Calculated properties

Cu<sub>2</sub>S<sub>3</sub>Si in Cmc2<sub>1</sub>, orthorhombic; r²SCAN; electron Frohlich coupling: 0.296; electron polaron binding: 15 meV; electron polaron mass: 0.63 m_e; hole Frohlich coupling: 0.349; hole polaron binding: 18 meV; hole polaron mass: 0.85 m_e
barium zinc oxysulfide (BaZnOS) in Cmcm, orthorhombic; r²SCAN; electron Frohlich coupling: 1.92; electron polaron binding: 77 meV; electron polaron mass: 0.65 m_e; hole Frohlich coupling: 2.62; hole polaron binding: 106 meV; hole polaron mass: 1.6 m_e
rhombohedral yttrium oxyfluoride in R-3m, rhombohedral; r²SCAN; electron Frohlich coupling: 4.60; electron polaron binding: 320 meV; hole Frohlich coupling: 6.70; mean longitudinal polar phonon: 65 meV
AsCdPSi in I2<sub>1</sub>2<sub>1</sub>2<sub>1</sub>, orthorhombic; r²SCAN; electron Frohlich coupling: 0.218; electron polaron binding: 7.4 meV; electron polaron mass: 0.32 m_e; hole Frohlich coupling: 0.217; hole polaron binding: 7.3 meV; hole polaron mass: 0.28 m_e